rev-vdW-DF2 run on decomposition of surface-bound SiH₃Cl to surface-bound SiH₂Cl and H on Si-terminated PtSi(011) (b < a < c) bearing an Cl precoverage of 6.3 per nm², A = 1.58 nm² finished: dTS(Si-H), breaking bond = 1.75 Å, transition-state imaginary-mode wavenumber with immobile slab atoms, sign dropped = 121 cm-1, net adsorbate charge at the transition state from Bader analysis = 0.20 e, zero-point energy correction to the forward activation energy = -0.03 eV